Calculated properties

- calcite-type BO3Sc: PBEsol (remark: without LO-TO splitting) highest-frequency Γ mode without LO–TO splitting 1216 cm⁻¹
- Bi2O2Se (space group I4/mmm), +1.6% biaxial strain in the (110) plane, other dimensions held: PBEsol strain energy 5.187 meV atom⁻¹, average in-plane normal stress (+ tensile, − compressive) 2.950 GPa